Simulation summary

Crystal & System & Functional & Remark & Result \\
\hline
gas-phase dissociative ionization e⁻ + tBuOH → tBu⁺ + OH + 2 e⁻ & parent molecule: tert-butanol & r2SCAN-D4//ωB97X-D3(BJ) & - & thermochemical threshold energy at 0 K 10.50 eV \\
(2×1)-reconstructed silicon (100) surface with one chlorine atom bonded to each dimer atom & recoil ejection of Cl from the surface, kick 25° from the outward normal at a random open azimuth to the Cl atom, which has 1 Cl-Si bond to the surface and is outermost, 1.18 nm² cell at 0 K & r2SCAN molecular dynamics & this method missed its lab check on differences between elements' cohesive energies; from the kinematics of one elastic head-on hit from behind, so not a sputtering threshold & minimum He ion energy to give the threshold recoil 13.6 eV; minimum Ne ion energy to give the threshold recoil 5.37 eV; minimum Ar ion energy to give the threshold recoil 4.98 eV; minimum Kr ion energy to give the threshold recoil 5.94 eV; minimum Xe ion energy to give the threshold recoil 7.41 eV; minimum electron energy to give the threshold recoil 74.7 keV \\